With DD-PBE0 on HSE06 geometries, we obtain for a nearest-neighbor V(Si)–O(C) pair in zinc-blende silicon carbide (3C polytype, q = +1, S = 3/2, near-C3v symmetry) (remark: such values missed their lab check; a state with opposed spins is lower; not HSE06's ground state; not corrected for spin contamination) a spin-spin contribution to the zero-field splitting D of 1353 MHz and an unsigned ZFS E value (electron spin dipolar term only) of 0.00 MHz. With PBEsol on HSE06 geometries, we obtain for a Cl(C) center in C (carbon) (Fd-3m, no. 227) (q = 0, S = 3/2, approximately C_2v symmetry) (remark: such values missed their lab check; the ground state is unsure; not corrected for spin contamination) a spin-spin contribution to the zero-field splitting D of 1116 MHz and an unsigned ZFS E value (electron spin dipolar term only) of 211 MHz.